First-principles data

| crystal | space group | theory | result |
|---|---|---|---|
| RhIr$_3$Ga$_4$ | P4/mmm | r2SCAN | real permittivity ε′ at 633 nm 3.3; optical dielectric constant (imaginary part, 633 nm) 17 |
| CsHgHF6 | Cm | r2SCAN | cesium electric field gradient (V$_{zz}$) 2.14 ×10²¹ V/m²; (V$_{xx}$ − V$_{yy}$)/V$_{zz}$ at the Cs site 0.62; absolute value of the nuclear quadrupole coupling constant of cesium 0.178 MHz; highest nuclear quadrupole resonance frequency of cesium 0.037 MHz; hydrogen electric field gradient (V$_{zz}$) 1.80 ×10²¹ V/m²; (V$_{xx}$ − V$_{yy}$)/V$_{zz}$ at the H site 0.05 |
| CoPt$_6$Al | P4/mmm | r2SCAN | bulk modulus B 246 GPa |
| SrZnAl | C2/m | r2SCAN | number of electrons in occupied 3d states per Zn atom 10; E$_F$-referenced center of mass of the occupied Zn 3d partial DOS -7.22 eV; number of electrons in occupied 3p states per Al atom 3.1; E$_F$-referenced center of mass of the occupied Al 3p partial DOS -1.88 eV |